Simulation summary

γ-Li₂BeSiO₄ ((001) in-plane biaxial strain of -0.5%) was studied in PBE0@PBE, where its theoretical band gap equals 8.4 eV.
Within LDA, CoCdZn₄O₆ in R3, No. 146 (remark: doubtful) is found to have a density of states within about 0.4 eV of the Fermi level of 0.227 states/eV per atom and a spin polarisation near the Fermi level of -87.63 %.
Within PBEsol, GeO₂ in C2/c, No. 15 is found to have a mean electron mass of 0.47 electron masses.
Within r²SCAN+rVV10, Ti4S2Se3Te3 in P3m1 is found to have a volume of 24 Å³ per atom.